DFT results

Q: What does rev-vdW-DF2//r²SCAN+rVV10 give for the reaction Co* + 2 Cl* + 2 CH3CN(g) → CoCl2(CH3CN)2(g) at the added Co atom (originally bonded to 4 Cl) on CoCl2(10-14) + 1 CoCl2 unit (simulation cell with a 1.49 nm² cross-section parallel to the surface) (remark: not checked against measurements)?
A: The net reaction energy per atom removed is -0.52 eV.

Task: estimate the RPBE//r²SCAN+rVV10 result for the reaction Ga* + 3 F* + CH3OH(g) → Ga vacancy + GaF2(OCH3)(g) + HF(g) at a top Ga atom (originally bonded to 6 F) on hexacoordinate site on the (01-12) face of GaF3 (simulation cell with a 2.01 nm² cross-section parallel to the surface) (remark: r2SCAN+rVV10 missed its lab check on which materials etch).
Answer: net reaction energy per atom removed 2.31 eV